Simulation summary

r2SCAN gives a neutral Y-on-Ag antisite in YAgAl (P-6m2) (36-atom cell) a largest atomic shift in the host crystal of 0.565 Å.
LDA gives Sr₂AgZn(110) surface (No. 123) (t_film = 10.9 Å) a surface energy per unit area of 0.8 J m⁻².
PBEsol+DMFT predicts that IrRh8 (I4/mmm) has a maximum dynamically screened moment of a d shell in the paramagnetic state of 0.126 μB, a highest instantaneous on-site magnetic moment of the d electrons of 1.318 μB and a quasiparticle mass enhancement of 1.185.
r2SCAN predicts that W₄Mo (No. 87) has a DOS near EF (about ±0.2 eV) of 0.435 states/eV per atom.
HSE06 gives a (11-20)-oriented film of InAu₂SbBi₂ (with a thickness of about 9 Å, orientation given in the ordered crystal's own axes) a vacuum work function of 4.3 eV.
r2SCAN+SOC gives Hf₆In₂N(0001) surface (No. 164) (t_film = 15.3 Å) a vacuum work function of 4.3 eV.
HSE06 gives the (010) surface of SrCa5S6 (C2/m) (18.1 Å film) a calculated minimum direct energy gap of 2.991 eV.
BEEF-vdW predicts that Ir₂₁AlCd₂ (No. 71) has a DOS near EF (about ±0.4 eV) of 0.890 states/eV per atom.
PBEsol predicts that CuIn₂AsS₂(100) surface (No. 119) (t_film = 6.1 Å) has a surface energy per unit area of 0.6 J m⁻².
r2SCAN gives Ta incorporated on the Ag sublattice (site 2 of 2) in Ag₃AsS₄ (No. 31) (1 in every 12 substituted) a lattice parameter along the a axis of 7.814 Å, a lattice parameter b of 7.057 Å, a c of 6.696 Å, an avg. dopant–NN distance (4 neighbors) of 2.298 Å and a change in average atomic volume of 1.940 %.
r2SCAN+D3(BJ) predicts that a free-standing 2D crystal of Hg₄TeSO₈ (No. 3) (1L nanosheet) has an energy of cleavage of 0.5 J m⁻².
r2SCAN gives La₂Au₃Al₄Ge (No. 21) a DOS near EF (about ±0.4 eV) of 0.378 states/eV per atom.